Simulation summary

We ran DFT-LDA on CuInSn [P4/nmm] and found that its electronic DOS in a window of about ±0.2 eV centered on the Fermi energy is 0.383 states/eV per atom. When SrPt2Zn3 [P6/mmm] is calculated with SevenNet-l3i5 (machine-learned potential), the formation energy per atom is -0.64 eV atom⁻¹. We ran DFT (PBEsol) on ordered Ga0.4Al0.6Sb [R3m] (at p = 4 GPa) (remark: without LO-TO splitting) and found that its highest Γ-point phonon frequency is 348 cm^-1. When CaIn2Si2 [P-3m1] is calculated with optB88-vdW, the electronic DOS in a window of about ±0.2 eV centered on the Fermi energy is 0.144 states/eV per atom. We ran DFT (PBEsol) on In3AlO6 [R-3] and found that its electron effective mass is 0.21 m0. When Mg2CdHgS2Se2 [Pmm2] is calculated with r2SCAN+D3(BJ), the lowest optical-branch frequency at the BZ center (negative for an imaginary mode) is 29.47 cm^-1, the average high-frequency dielectric constant is 5.448 and the static refractive index n(0) averaged over directions is 2.334. We ran HSE06 hybrid DFT on Be2SnSiAs4 [I-4] (-0.8% equibiaxial strain in (110)) (remark: without LO-TO splitting) and found that its highest Γ-point phonon frequency is 573 cm^-1. We ran r2SCAN meta-GGA on TiVTa2O8 [Imm2] and found that its formation energy per atom is -3.05 eV atom⁻¹. We ran optB88-vdW on SnPbSeTe [Pmn21] and found that its V/N is 33.9 Å3/atom. We ran rVV10 on PtAlF6 [C2/m] and found that its lowest optical-branch frequency at the BZ center (negative for an imaginary mode) is 79.51 cm^-1. We ran HSE06 hybrid DFT on Y2ScInN4 [Cmmm] (at p = 5 GPa) and found that its calculated lowest direct bandgap is 1.901 eV. We ran HSE06 hybrid DFT on Mg2PtAl [P63/mmc] and found that its calculated electronic band gap is 0.00 eV. When LuGeS [P4/nmm] is calculated with DFT (PBEsol), the electronic DOS in a window of about ±0.2 eV centered on the Fermi energy is 0.302 states/eV per atom, the G_VRH is 61.19 GPa, the E_VRH is 150.2 GPa, the elastic constant C11 is 194.9 GPa, the elastic constant C12 is 60.12 GPa and the elastic constant C13 is 37.31 GPa. We ran HSE06 hybrid DFT on K3NaMoWO8 [P3m1] (+0.5% strain applied along the [11-20] axis) and found that its mean lateral strain ε_lat is -0.110 %. We ran BEEF-vdW on MoCu2 [P6/mmm] and found that its formation energy per atom is 0.28 eV atom⁻¹. When BaLaGa4 [P6/mmm] is calculated with PET-OMat-S (machine-learned potential), the G_VRH is 33.16 GPa, the E_VRH is 80.08 GPa, the elastic constant C11 is 106.3 GPa, the elastic constant C12 is 24.95 GPa, the elastic constant C13 is 20.95 GPa and the elastic constant C33 is 72.05 GPa.